Within r2SCAN+U+rVV10, Fe(OH)3·H2O [R3] (remark: the magnetic order is undecided) is found to have a magnetic moment per atom of 0.17 Bohr magnetons per atom.

Within HSE06 hybrid DFT, Sr2YbTaO6 [P21/c] is found to have a calculated direct band gap of 5.18 eV.

Within r2SCAN+U+rVV10, TiTaF7 [Cm] is found to have a magnetic moment per atom of 0.00 Bohr magnetons per atom.

HfGeAs2 [Cmcm] (non-spin-polarized) was studied in r2SCAN+rVV10, where its V/N equals 19.7 A^3/atom.

Within r2SCAN meta-GGA, FePd3Si2 [P2_1/m] is found to have an incompressibility of 183 GPa.

Within r2SCAN meta-GGA, La5YGe4 [R3] is found to have a V/N of 29.8 A^3/atom.

Within r2SCAN meta-GGA, kagome CoSn is found to have a ρ of 8.62 g/cm^3, an energy relative to competing phases of 52 meV atom⁻¹, an atomization energy per atom of 3.94 eV atom⁻¹ and a DOS at the Fermi level of 0.51 per eV per atom.

GdInO2 [Pmmn] was studied in r2SCAN meta-GGA, where its magnetic moment per atom equals 0.00 Bohr magnetons per atom.